LaAcNiGaO6 (space group Cm) / r2SCAN+U / calculated density 8.20 g/cc / energy relative to competing phases 34 meV atom⁻¹
LuPaRh2 (space group P21/m) / r²SCAN / atomic volume 20.6 Å³/atom
TiVCl4 (space group P2/m) / r2SCAN+U+rVV10 / theoretical smallest direct band-gap energy Eg,dir 2.21 eV
Na2NiO2 (space group Cmc21) / GGA-PBE / net magnetization 0.00 μB per atom